DFT results

According to r2SCAN, Ag at the Σ11 [1-10] symmetric tilt grain boundary with (113) boundary plane in fcc Ir (dopant on Ir site, 2.72 dopant atoms/nm²) has a nearest-neighbour Ag–Ir spacing (minimum) of 2.76 angstrom, a q_Bader(Ag solute) of 0.20 e and a GB expansion along the plane normal, referenced to the clean GB of 0.04 angstrom.